Calculated properties

rev-vdW-DF2 with HSE06 band edges predicts that an Y-on-Bi substitution (YBi) in BiSbTe3 in P2/m, #10 (an ordered alloy, with the pure elements as reservoirs) (remark: an unsure finite-size correction; not checked against measurements) has a defect formation enthalpy with the Fermi energy at midgap of -2.85 eV and a most stable charge state with the Fermi level at midgap of 0.00 e. r2SCAN+rVV10 with HSE06 band edges predicts that Bi on In's site in zinc-blende InSb in F-43m (with the pure elements as reservoirs) (remark: an unsure finite-size correction; a lower state may be missing; not checked against measurements) has a defect formation enthalpy with the Fermi energy at midgap of 1.29 eV and a most stable charge state with the Fermi level at midgap of 1 e. r2SCAN with HSE06 band edges gives Ni in an interstitial position (Ni_i) in ordered Mg0.5Zn0.5O in Pmc21, #26 (an ordered alloy, with the pure elements as reservoirs) (remark: a lower state may be missing; an unsure finite-size correction; not checked against measurements) a defect formation enthalpy with the Fermi energy at midgap of 1.88 eV and a most stable charge state with the Fermi level at midgap of 2 e. r2SCAN with HSE06 band edges predicts that a Sn-on-P substitution (SnP) in ordered Ga0.25Al0.75P in P-43m, #215 (an ordered alloy, with the pure elements as reservoirs) (remark: not checked against measurements) has a defect formation enthalpy with the Fermi energy at midgap of 3.27 eV and a most stable charge state with the Fermi level at midgap of -1 e. r2SCAN with HSE06 band edges + a polaron self-interaction correction predicts that an Ag-on-In substitution (AgIn) in ordered In0.5Al0.5P in P-4m2, #115 (with the pure elements as reservoirs) (remark: not checked against measurements) has a defect formation enthalpy with the Fermi energy at midgap of 2.19 eV and a most stable charge state with the Fermi level at midgap of -1 e. r2SCAN+rVV10 with HSE06 band edges predicts that F in an interstitial position (F_i) in ordered AlSb0.75As0.25 in P-43m, #215 (an ordered alloy, with the pure elements as reservoirs) (remark: a lower state may be missing; not checked against measurements) has a defect formation enthalpy with the Fermi energy at midgap of -3.40 eV and a most stable charge state with the Fermi level at midgap of -1 e. r2SCAN with HSE06 band edges predicts that a Se-on-N substitution (SeN) in N5Ta3 in Cmcm, #63 (on the 8f site with 3 Ta neighbours at a mean 2.01 Å, with the pure elements as reservoirs) (remark: not checked against measurements) has a defect formation enthalpy with the Fermi energy at midgap of 1.88 eV and a most stable charge state with the Fermi level at midgap of 1 e. rev-vdW-DF2 with HSE06 band edges predicts that a Sn-on-Al substitution (SnAl) in ordered In0.25Al0.75P in P-43m, #215 (an ordered alloy, with the pure elements as reservoirs) (remark: not checked against measurements) has a defect formation enthalpy with the Fermi energy at midgap of 1.48 eV and a most stable charge state with the Fermi level at midgap of 1 e. HSE06 predicts that O in an interstitial position (O_i) in antimonselite (Sb2Se3) (with the pure elements as reservoirs) (remark: a lower state may be missing; not checked against measurements) has a defect formation enthalpy with the Fermi energy at midgap of -0.50 eV, a most stable charge state with the Fermi level at midgap of -2 e, a formation energy E_f of the defect with charge +2 for a Fermi level at the top of the valence band of -1.07 eV, a formation energy E_f of the defect with charge 0 for a Fermi level at the top of the valence band of -0.31 eV and a formation energy E_f of the defect with charge -2 for a Fermi level at the top of the valence band of 0.94 eV. r2SCAN with HSE06 band edges predicts that Ar in an interstitial position (Ar_i) in ordered Hf0.5Zr0.5O2 in P-1, #2 (an ordered alloy, with the pure elements as reservoirs) (remark: a lower state may be missing; not checked against measurements) has a defect formation enthalpy with the Fermi energy at midgap of 6.54 eV and a most stable charge state with the Fermi level at midgap of 0.00 e. rev-vdW-DF2 with HSE06 band edges gives Ar in an interstitial position (Ar_i) in ordered AlSb0.125As0.875 in F-43m, #216 (an ordered alloy, with the pure elements as reservoirs) (remark: a lower state may be missing; not checked against measurements) a defect formation enthalpy with the Fermi energy at midgap of 3.82 eV and a most stable charge state with the Fermi level at midgap of 0.00 e. r2SCAN+rVV10 with HSE06 band edges gives interstitial W in galena (PbS) in Fm-3m (with the pure elements as reservoirs) (remark: a lower state may be missing; not checked against measurements) a defect formation enthalpy with the Fermi energy at midgap of 3.40 eV and a most stable charge state with the Fermi level at midgap of 4 e. HSE06 predicts that interstitial Ag in MgZnSe2 in P-4m2 (an ordered alloy, with the pure elements as reservoirs) (remark: a lower state may be missing; not checked against measurements) has a defect formation enthalpy with the Fermi energy at midgap of 1.23 eV, a most stable charge state with the Fermi level at midgap of 1 e and a formation energy E_f of the defect with charge +1 for a Fermi level at the top of the valence band of -0.24 eV. HSE06 predicts that a Hf-on-Al substitution (HfAl) in luzonite-type Ga0.75Al0.25As (an ordered alloy, with the pure elements as reservoirs) (remark: a hybrid suits this metal reservoir poorly; not checked against measurements) has a defect formation enthalpy with the Fermi energy at midgap of 1.06 eV, a most stable charge state with the Fermi level at midgap of 1 e, a formation energy E_f of the defect with charge +1 for a Fermi level at the top of the valence band of 0.22 eV and a formation energy E_f of the defect with charge 0 for a Fermi level at the top of the valence band of 1.62 eV. rev-vdW-DF2 with HSE06 band edges gives a Ti-on-Al substitution (TiAl) in Al2MgO4 spinel (with the pure elements as reservoirs) (remark: not checked against measurements) a defect formation enthalpy with the Fermi energy at midgap of 0.44 eV and a most stable charge state with the Fermi level at midgap of 1 e. rev-vdW-DF2 with HSE06 band edges predicts that Ru in an interstitial position (Ru_i) in cubic La2O3 in Ia-3, #206 (with the pure elements as reservoirs) (remark: a lower state may be missing; not checked against measurements) has a defect formation enthalpy with the Fermi energy at midgap of 2.78 eV and a most stable charge state with the Fermi level at midgap of 2 e.